{"formula": "α-SiO2 (cristobalite) (101) functionalized with 4.9 NH2 groups per nm²", "case": "etch step (*O)3Si(NH2) + HF(g) + HF(g) → (*O)3SiF + HF(g) + NH3(g) (HF replacing NH2, with a second HF as the proton's relay), simulation box with 1.63 nm² in-plane area", "xc": "HSE06-D3(BJ)//r²SCAN+rVV10 with a ωB97M-V cluster correction", "remark": "r2SCAN+rVV10 missed its lab check on barriers; the surface is metastable, as it has a lower form", "activation barrier (from the adsorbed state) [eV]": 0.57, "transition-state energy (relative to the separated reactants) [eV]": -0.76, "reverse barrier (from the adsorbed products) [eV]": 0.67, "overall barrier (largest rise from any state to a later one, desorption included) [eV]": 0.79}